Simulation summary

| Compound | Functional | Result |
|---|---|---|
| the gas-phase protolysis TaBr4F + HF → TaBr3F2 + HBr | ωB97X-D3(BJ) | entropy of activation at 298 K and 1 bar (singlet pathway, from separated reactants) -138.6 J/(mol K); ΔZPE‡ (singlet, relative to separated reactants) -5.0 kJ mol⁻¹ |
| the gas-phase ligand exchange Ta(CH3O)5 + Si2H6 → TaH(CH3O)4 + CH3OSiH2SiH3 | ωB97X-D3(BJ) | entropy of activation at 298 K and 1 bar (singlet pathway, from separated reactants) -187.5 J/(mol K); ΔZPE‡ (singlet, relative to separated reactants) 7.6 kJ mol⁻¹ |
| gas-phase oxidative addition of CH<sub>3</sub>OH to Pt(CH<sub>2</sub>CHCH<sub>2</sub>)<sub>2</sub> to form PtH(CH<sub>2</sub>CHCH<sub>2</sub>)<sub>2</sub>(CH<sub>3</sub>O) | ωB97X-D3(BJ) | entropy of activation at 298 K and 1 bar (singlet pathway, from separated reactants) -144.0 J/(mol K); ΔZPE‡ (singlet, relative to separated reactants) -9.9 kJ mol⁻¹ |
| exchange reaction SiH<sub>2</sub>F<sub>2</sub>(g) + AlH<sub>3</sub>(g) → SiH<sub>3</sub>F(g) + AlH<sub>2</sub>F(g) | ωB97X-D3(BJ) | entropy of activation at 298 K and 1 bar (singlet pathway, from separated reactants) -145.6 J/(mol K); ΔZPE‡ (singlet, relative to separated reactants) 12.0 kJ mol⁻¹ |
| gas-phase ligand-exchange reaction RhCl(PF3)2 + SiH2I2 → RhI(PF3)2 + SiH2ClI | ωB97X-D3(BJ) | entropy of activation at 298 K and 1 bar (singlet pathway, from separated reactants) -199.6 J/(mol K); ΔZPE‡ (singlet, relative to separated reactants) 3.6 kJ mol⁻¹ |
| gas-phase reaction SiH<sub>2</sub>I<sub>2</sub> + HBr → SiH<sub>2</sub>BrI + HI | ωB97X-D3(BJ) | entropy of activation at 298 K and 1 bar (singlet pathway, from separated reactants) -135.7 J/(mol K); ΔZPE‡ (singlet, relative to separated reactants) -0.1 kJ mol⁻¹ |
| the gas-phase protolysis HfCl4 + HN(CH3)2 → Hf(N(CH3)2)Cl3 + HCl | ωB97X-D3(BJ) | entropy of activation at 298 K and 1 bar (singlet pathway, from separated reactants) -144.2 J/(mol K); ΔZPE‡ (singlet, relative to separated reactants) -8.9 kJ mol⁻¹ |
| the gas-phase abstraction Ti(N(CH3)2)3Cp + CH3 → Ti(CH3NCH2)(N(CH3)2)2Cp + CH4 | ωB97X-D3(BJ) | molar activation entropy from infinitely separated reactants along the doublet reaction path at 1 bar and 298 K -149.1 J/(mol K); ZPE contribution to ΔH‡ relative to the separated reactants on the doublet surface -1.2 kJ mol⁻¹ |